Calculated properties

| crystal | system | method | remark | result |
|---|---|---|---|---|
| O vacancy with added NH near the a-Al$_2$O$_3$/a-InGaZnO$_4$ interface | a-Al$_2$O$_3$ side of interface 1, d = 5.1 Å | DFT-HSE06 | one site in one model; the passivant doesn't stay bonded at the defect | total spin moment in charge state +1 1 μB; maximum on-site spin moment from Hirshfeld partitioning, on N, charge state +1 0.70 μB |
| V_O + 2 H near the amorphous SiO$_2$/amorphous InGaZnO$_4$ interface, model 2 | a-InGaZnO$_4$ side of interface 1, d = 2.3 Å | DFT-HSE06 | one site in one model; the passivant doesn't stay bonded at the defect; the defect moves or rebonds away from this site; its depth differs with its charge | total spin moment in charge state +4 0.00 μB |
| V_O near the SiO$_2$/Si(001) interface | at a depth of 3.1 Å in amorphous SiO$_2$ from interface 2, 2-fold coordinated by Si | DFT-HSE06 | one site in one model; the defect moves or rebonds away from this site | total spin moment in charge state -1 1 μB; d$_{min}$(Si–Si) across the vacancy, q = -1 4.69 Å; maximum on-site spin moment from Hirshfeld partitioning, on Si, charge state -1 0.61 μB |
| Si on C's site near the interface of SiO2 on the polar faces of 4H-SiC | 3.8 Å into the 4H-SiC from interface 1, the Si face, (0001), of 4H-SiC against SiO2, at a site bonded to 4 Si | DFT-HSE06 | one site in one model | total spin moment in charge state +1 1 μB; distance from the Si atom to its nearest bonded neighbour, Si, charge state +1 2.175 Å; partial charge of the silicon atom from intrinsic atomic orbitals, charge state +1 -0.10 e; maximum on-site spin moment from Hirshfeld partitioning, on Si, charge state +1 0.23 μB |